Compound	Symmetry	System	Functional	Remark	⁴⁵Sc HFC principal component Aii (smallest by absolute value) [MHz]	Scandium-45 principal hyperfine parameter of second-largest magnitude [MHz]	Largest-magnitude principal ⁴⁵Sc HFCC [MHz]	Core contribution to the ⁴⁵Sc Fermi contact term [MHz]
polar orthorhombic hafnium oxide	#29	Sc_Hf–H_i pair, charge -1, spin 1/2, about C1 symmetry, nucleus: Sc with 7 O at 2.11 to 2.31 Å and 1 H at 2.39 Å, part of the defect, 2.39 Å from the atom with the most spin	HSE06	transition-metal guests' couplings missed their lab check; this charge is never the stable one; the electron may be partly the host's own	-3.04	-3.49	-4.75	-0.74
monoclinic zirconia	#14	C_O–Sc_Zr pair, charge +1, spin 1, on the O site with 3 Zr at a mean 2.09 Å, about C1 symmetry, nucleus: Sc with 6 O at 2.03 to 2.22 Å and 1 C at 2.37 Å, part of the defect, 2.37 Å from the atom with the most spin	HSE06	transition-metal guests' couplings missed their lab check	3.90	-11.8	-14.6	-5.30